Formula & Space group & System & Theory & Result & observed \\
\hline
orthorhombic B$_2$CrMn & Amm2, No. 38 & - & PBEsol & electronic DOS in a window of about ±0.2 eV centered on the Fermi energy 0.686 states/eV per atom; average v$_F$ 2.796 10⁵ m/s; degree of spin polarisation around E$_F$ 16.28 %; largest single-site spin moment (m$_{max}$) 1.499 μ_B & - \\
tetragonal AlAu$_2$InPt$_2$Ti$_2$ & P-4m2, No. 115 & - & rMS-RPBEl & electronic DOS in a window of about ±0.2 eV centered on the Fermi energy 0.560 states/eV per atom & - \\
L21 Co$_2$FeGe & - & - & rSCAN & electronic DOS in a window of about ±0.2 eV centered on the Fermi energy 0.159 states/eV per atom; average v$_F$ 9.538 10⁵ m/s; degree of spin polarisation around E$_F$ 88.84 %; largest single-site spin moment (m$_{max}$) 3.108 μ_B & - \\
α-tantalum & - & - & BEEF-vdW & electronic DOS in a window of about ±0.2 eV centered on the Fermi energy 1.385 states/eV per atom; average v$_F$ 5.726 10⁵ m/s; Drude plasma energy ħω_p averaged over directions 8.607 eV; direction-averaged ρλ 4.332 10⁻¹⁶ Ω m² & plasma energy = 6.2 eV \\
hexagonal AlHfZr & P6$_3$/mmc, No. 194 & - & LDA & electronic DOS in a window of about ±0.2 eV centered on the Fermi energy 0.879 states/eV per atom & - \\
hexagonal GeSSc$_2$ & P6$_3$/mmc, No. 194 & - & HISS & electronic DOS in a window of about ±0.2 eV centered on the Fermi energy 0.123 states/eV per atom; G$_H$ 51.81 GPa; E$_{Hill}$ 129.8 GPa; elastic stiffness coefficient c$_{11}$ 143.8 GPa; elastic stiffness coefficient c$_{12}$ 55.74 GPa; elastic stiffness coefficient c$_{13}$ 49.63 GPa & - \\
rhombohedral AsGa$_5$PSb$_3$ & R3m, No. 160 & in the unit cell of Al$_5$PAsSb$_3$ & PBEsol & electronic DOS in a window of about ±0.2 eV centered on the Fermi energy 0.039 states/eV per atom & - \\
trigonal InLuMg$_2$Y$_2$ & P-3m1, No. 164 & -1.5% (0001) biaxial strain & HSE06 & electronic DOS in a window of about ±0.2 eV centered on the Fermi energy 0.555 states/eV per atom; E(ε) − E(0) 5.280 meV per atom; average in-plane stress (tensile positive) -2.224 GPa & - \\
cubic AlCLu$_3$ & Pm-3m, No. 221 & in the unit cell of Sc$_3$AlC & MS2 & electronic DOS in a window of about ±0.2 eV centered on the Fermi energy 0.200 states/eV per atom & - \\
trigonal CGe$_5$ & P3m1, No. 156 & - & r2SCAN+SOC & electronic DOS in a window of about ±0.2 eV centered on the Fermi energy 0.063 states/eV per atom & - \\
NiInGe & F-43m & - & LAK & electronic DOS in a window of about ±0.2 eV centered on the Fermi energy 0.385 states/eV per atom; average v$_F$ 8.275 10⁵ m/s & - \\
hexagonal aluminum monotelluride & P6$_3$/mmc, No. 194 & - & r2SCAN+D3(BJ) & electronic DOS in a window of about ±0.2 eV centered on the Fermi energy 0.256 states/eV per atom; average v$_F$ 9.630 10⁵ m/s; relative total energy (R3m phase taken as zero) 243.8 meV per atom & - \\
cubic F$_6$RaRb & Pm-3, No. 200 & - & mBEEF & electronic DOS in a window of about ±0.2 eV centered on the Fermi energy 1.396 states/eV per atom & - \\
orthorhombic CGe$_7$ & Pmm2, No. 25 & - & optB88-vdW & electronic DOS in a window of about ±0.2 eV centered on the Fermi energy 0.065 states/eV per atom & - \\
trigonal HfSTe & P-3m1, No. 164 & - & r2SCAN+rVV10 & electronic DOS in a window of about ±0.2 eV centered on the Fermi energy 0.250 states/eV per atom & - \\
damiaoite (In$_2$Pt) & - & +2.4% (111) biaxial strain & PBEsol & electronic DOS in a window of about ±0.2 eV centered on the Fermi energy 0.387 states/eV per atom; average v$_F$ 11.09 10⁵ m/s; average in-plane stress (tensile positive) 3.251 GPa & - \\